Computed values

Formula  System  Theory  Remark  Theoretical mean energy of the lowest majority-spin Mo d level in the gap (above the valence band edge) [eV]  Theoretical bottom of the lowest majority-spin Mo d level in the gap (above the valence band edge) [eV]  Theoretical top of the lowest majority-spin Mo d level in the gap (above the valence band edge) [eV]  Filling of the lowest majority-spin Mo d level in the gap [%]  Share on Mo of the lowest majority-spin Mo d level in the gap [%]
β-Ga2O3 (C2/m) with Mo on 1.67% of the Ga sites (6.3×10²⁰ cm⁻³)  periodic array of neutral dopants, site beside 6 O, at the undoped r2SCAN lattice, no spin-orbit coupling  TASK on r²SCAN geometries  not checked against measurements  2.46  2.46  2.46  100  82
β-Ga2O3 (C2/m) with Mo on 2.5% of the Ga sites (9.5×10²⁰ cm⁻³)  periodic array of neutral dopants, site beside 6 O, at the undoped r2SCAN lattice, no spin-orbit coupling  DFT-r2SCAN  not checked against measurements  2.30  2.28  2.30  100  82
SnO2 (P42/mnm) with Mo on 6.25% of the Sn sites (1.7×10²¹ cm⁻³)  periodic array of neutral dopants, at the undoped r2SCAN lattice, no spin-orbit coupling  TASK on r²SCAN geometries  not checked against measurements  1.57  1.50  1.63  100  77
heavily molybdenum-doped SnO2 (P42/mnm) with 3.12% tin-site substitution (8.6×10²⁰ cm⁻³)  periodic dopants in the neutral charge state, lattice vectors of the r2SCAN-relaxed undoped host, spin-orbit effects omitted  TASK on r²SCAN geometries  not checked against measurements  1.62  1.61  1.62  100  77
heavily molybdenum-doped SnO2 (P42/mnm) with 2.08% tin-site substitution (5.7×10²⁰ cm⁻³)  periodic dopants in the neutral charge state, lattice vectors of the r2SCAN-relaxed undoped host, spin-orbit effects omitted  TASK on r²SCAN geometries  not checked against measurements  1.63  1.62  1.63  100  77
β-Ga2O3 (C2/m) with substitutional Mo_Ga at a concentration of 1.6×10²¹ cm⁻³ (4.17% of Ga sites)  neutral dopants periodically arranged on sites with 6-fold oxygen coordination, undoped lattice constants from r2SCAN, SOC omitted  TASK on r²SCAN geometries  not checked against measurements  2.52  2.49  2.54  100  82